Calculated properties

Pd4Mn (space group I4/m, No. 87), (310) surface by DFT-r2SCAN → vacuum work function 4.76 eV
Ti2PaLaN4 (space group Pmmn, No. 59), (001) surface by DFT-r2SCAN → vacuum work function 1.65 eV
Co3ErSi2 (space group Imma, No. 74), (121) surface, spin-restricted by DFT-r2SCAN → vacuum work function 4.20 eV
α-Ti (space group P63/mmc), (10-11) surface by DFT-r2SCAN → vacuum work function 3.97 eV; vs lab value: Ti (P63/mmc): work function 4.3 eV
ThLuSi2 (space group C2/c, No. 15), (001) surface by DFT-r2SCAN → vacuum work function 2.66 eV
Fe3YSi2 (space group P6/mmm, No. 191), (30-31) surface by DFT-r2SCAN → vacuum work function 3.74 eV
ZnZr8N4 (space group I4/m), (100) surface by DFT-r2SCAN → vacuum work function 3.50 eV
PdAl2 (space group Fm-3m), (111) surface by DFT-r2SCAN → vacuum work function 4.14 eV